Calculated properties

| Formula | Case | Theory | Remark | Total energy referenced to 0.667 NaCl-type MgO plus 0.333 wurtzite-type BeO [meV per formula unit] |
|---|---|---|---|---|
| B1-MgO/B1-BeO (111) superlattice | alternating layers 4 and 2 cation planes thick, mechanically free | PBEsol | not checked against measurements; the rock-salt cell is partly reconstructed | 231.5 |
| B1-MgO/B1-BeO (001) superlattice | alternating layers 2 and 1 cation planes thick, mechanically free | HSE06 on r2SCAN+rVV10 geometries | not checked against measurements; the rock-salt cell is probably only metastable; functionals give different forms of the rock-salt cell | 379.9 |